Computed values

Task: estimate the DFT (r2SCAN) result for scandium nickel germanide (Sc<sub>2</sub>Ni<sub>3</sub>Ge) (space group P6<sub>3</sub>/mmc).
Answer: ε″ (interband, 3 eV) 13 and ε″ (interband, 5 eV) 6.4